Simulation summary

Within r²SCAN, the (10-10) face of Ti6Ga2C (space group P-3m1) is found to have a surface energy σ of 1.83 J m-2.
Within a fit to the RPA's screening (on r²SCAN's bands), Li3VS4 (space group I-42m) is found to have a range-separation parameter of the model dielectric function of 1.19 Å⁻¹.